r²SCAN run on Co3AgC (cobalt silver carbide) (space group Pm-3m, no. 221) (remark: doubtful) finished: lowest optical phonon frequency at Γ (imaginary shown as negative) = 138.5 cm-1
LDA run on α-NaFeO2-type SrHfN2 (space group R-3m) finished: lowest optical phonon frequency at Γ (imaginary shown as negative) = 102.3 cm-1
r²SCAN+rVV10 run on HgF (mercury fluoride) (space group I4/mmm, no. 139) finished: lowest optical phonon frequency at Γ (imaginary shown as negative) = 44.43 cm-1
GGA-PBEsol run on ZnGePAs (space group I212121) finished: lowest optical phonon frequency at Γ (imaginary shown as negative) = 77.88 cm-1, Tr(κL)/3 at room temperature = 20.27 W/m-K, average κL at room temperature (isotopically pure) = 21.10 W/m-K
GFN1-xTB (tight binding) run on ordered Si0.5Ge0.5 (space group Amm2, no. 38) finished: lowest optical phonon frequency at Γ (imaginary shown as negative) = 60.95 cm-1
GGA-PBEsol run on BaGaInS4 (barium gallium indium sulfide) (space group P4/nbm, no. 125), lattice fixed to that of SrGaInS4 finished: lowest optical phonon frequency at Γ (imaginary shown as negative) = 40.35 cm-1, average electronic part of the relative permittivity = 6.011, long-wavelength index of refraction (isotropic average) = 2.452, refractive index difference ne − no = 0.301
r²SCAN run on K3HCl2 (space group P-3m1, no. 164), +1.5% axial strain along [11-20] at fixed cross-section finished: lowest optical phonon frequency at Γ (imaginary shown as negative) = 65.73 cm-1, average electronic part of the relative permittivity = 2.331, long-wavelength index of refraction (isotropic average) = 1.527
GGA-PBEsol run on Cu-Al compound CuAl5 (space group Pmmm, no. 47) finished: lowest optical phonon frequency at Γ (imaginary shown as negative) = 98.08 cm-1
AM05 run on LiCo2Si (lithium cobalt silicide) (space group Fm-3m, no. 225) finished: lowest optical phonon frequency at Γ (imaginary shown as negative) = 260.9 cm-1
SevenNet-l3i5 (machine-learned potential) run on Ta-Nb-Pt compound TaNbPt (space group Fmmm, no. 69) (remark: doubtful: it relaxed to a cell whose proportions differ from the given one's by over 8%) finished: lowest optical phonon frequency at Γ (imaginary shown as negative) = 21.86 cm-1
r²SCAN run on Mg-Au-Zn-Sn compound MgAu2ZnSn (space group P3m1, no. 156), lattice fixed to that of MgAu2ZnAl finished: lowest optical phonon frequency at Γ (imaginary shown as negative) = 46.13 cm-1
r²SCAN+D3(BJ) run on NaBaSF (space group P4/nmm, no. 129), under uniaxial strain of +3.6% in the [001] direction finished: lowest optical phonon frequency at Γ (imaginary shown as negative) = 73.15 cm-1, average electronic part of the relative permittivity = 3.442, long-wavelength index of refraction (isotropic average) = 1.855, refractive index difference ne − no = -0.062
PET-OMAD-S (machine-learned potential) run on V-Rh-Pt compound VRh2Pt (space group P4/mmm, no. 123) finished: lowest optical phonon frequency at Γ (imaginary shown as negative) = 121.1 cm-1
r²SCAN run on ScZn4Al (space group F-43m) finished: lowest optical phonon frequency at Γ (imaginary shown as negative) = 77.95 cm-1
r²SCAN run on CsCuC2 (cesium copper carbide) (space group P4_2/mmc, no. 131), under uniaxial strain of +1.5% in the [110] direction finished: lowest optical phonon frequency at Γ (imaginary shown as negative) = 28.66 cm-1, average electronic part of the relative permittivity = 3.524, long-wavelength index of refraction (isotropic average) = 1.877
MACE-MPA-0 (machine-learned potential) run on TiCuB (titanium copper boride) (space group P-3m1, no. 164) finished: lowest optical phonon frequency at Γ (imaginary shown as negative) = 83.17 cm-1
GGA-PBEsol run on TlHF2 (space group R-3m, no. 166), under uniaxial strain of +0.5% in the [0001] direction finished: lowest optical phonon frequency at Γ (imaginary shown as negative) = 75.51 cm-1, average electronic part of the relative permittivity = 2.466, long-wavelength index of refraction (isotropic average) = 1.571, refractive index difference ne − no = -0.032
PET-OMat-S (machine-learned potential) run on CeCoGe3 (cerium cobalt germanide) (space group I4mm, no. 107), under uniaxial strain of -0.5% in the [100] direction finished: lowest optical phonon frequency at Γ (imaginary shown as negative) = 96.09 cm-1
r²SCAN+rVV10 run on V3S2 (vanadium sulfide) (space group I4/mmm, no. 139) finished: lowest optical phonon frequency at Γ (imaginary shown as negative) = 80.92 cm-1
HSE06 run on Y-Hf-Ru compound Y4HfRu (space group P4/mmm, no. 123) finished: lowest optical phonon frequency at Γ (imaginary shown as negative) = 31.04 cm-1
GGA-PBEsol run on Ag2PbSe2O8 (space group R-3m, no. 166) finished: lowest optical phonon frequency at Γ (imaginary shown as negative) = -122.0 cm-1, average electronic part of the relative permittivity = 4.632, long-wavelength index of refraction (isotropic average) = 2.152, refractive index difference ne − no = 0.053
r²SCAN run on β-MoB (space group Cmcm), +1.2% biaxial strain in the (100) plane finished: lowest optical phonon frequency at Γ (imaginary shown as negative) = 199.3 cm-1
r²SCAN run on ZnSe (zinc selenide) (space group R3m, no. 160), +2% (0001) biaxial strain, out-of-plane dimension fixed finished: lowest optical phonon frequency at Γ (imaginary shown as negative) = 45.35 cm-1
PET-OMAD-S (machine-learned potential) run on Ga5Al2P3Sb4 (space group R3m, no. 160), +3% (0001) biaxial strain, out-of-plane dimension fixed finished: lowest optical phonon frequency at Γ (imaginary shown as negative) = 28.73 cm-1
GGA-PBEsol run on La-Pt-Zn compound La2Pt2Zn (space group Immm, no. 71) finished: lowest optical phonon frequency at Γ (imaginary shown as negative) = 78.30 cm-1
WC run on LaInSeS (space group Pm, no. 6) finished: lowest optical phonon frequency at Γ (imaginary shown as negative) = 47.18 cm-1
r²SCAN run on Ti2CuAl (space group P4/mmm) finished: lowest optical phonon frequency at Γ (imaginary shown as negative) = 164.0 cm-1
MEAM (force field) run on FeCoNi2 (space group P4/mmm), +2% biaxial strain in the (001) plane finished: lowest optical phonon frequency at Γ (imaginary shown as negative) = 181.7 cm-1
GGA-PBEsol run on Mg-Y-Sn compound MgYSn2 (space group P4/mmm, no. 123) finished: lowest optical phonon frequency at Γ (imaginary shown as negative) = 85.81 cm-1
GGA-PBEsol run on LaY3Pd4O10 (lanthanum yttrium palladium oxide) (space group Pm, no. 6), under biaxial strain of +2.4% in the (001) plane finished: lowest optical phonon frequency at Γ (imaginary shown as negative) = 84.15 cm-1
HSE06 run on RuCuAl6 (space group Fm-3m) finished: lowest optical phonon frequency at Γ (imaginary shown as negative) = 104.8 cm-1
r²SCAN+D3(BJ) run on TiTe2 (titanium telluride) (space group P6_3mc, no. 186), under biaxial strain of +3% in the (0001) plane finished: lowest optical phonon frequency at Γ (imaginary shown as negative) = 20.56 cm-1